Computed values

At the HSE06 on r²SCAN geometries level, a Zn atom (bonded to 4 O; 3.55 Å from the defect) at an O vacancy (charge +2; the missing O was bonded to 2 In, 1 Ga and 1 Zn; nearest metals Zn at 2.2 Å, In at 2.5 Å, In at 2.6 Å, Ga at 3.0 Å and Ga at 3.3 Å) in low-density amorphous InGaZnO<sub>4</sub> (5.53 g/cm³) (remark: such values missed their lab check; a learned potential made the glass; includes a lasting rearrangement of the glass) shows a quadrupole coupling C_Q of ⁶⁷Zn of 20.7 MHz.